PET-OMat-S (machine-learned potential) gives the (100) surface of Eu2CN2Cl2 [C2/m] (14.2 Å film) a surface formation energy of 0.6 J/m².